Computed values

Li3CdSc8Ni4 (I4/mmm, No. 139) by vdW-DF3-opt2 -> near-Fermi-level density of states (DOS, window half-width ≈ 0.4 eV) 0.872 states/eV per atom
V5CoSi2 (P-4m2, No. 115) by MS0 -> near-Fermi-level density of states (DOS, window half-width ≈ 0.2 eV) 0.697 states/eV per atom
CsSbN2 (Fd-3m, No. 227) by PBEsol+D3 -> formation energy from the elements 0.2 eV atom⁻¹
Ti2ZrCo3 (P4/mmm, No. 123) by DFT-PBEsol -> density 7.478 g/cc, average nearest-neighbour interatomic distance 2.524 angstrom, lattice parameter a 2.916 angstrom, unit-cell edge length c 9.499 angstrom, mean distance d_avg of the 8 nearest atoms from the Ti site 2.497 angstrom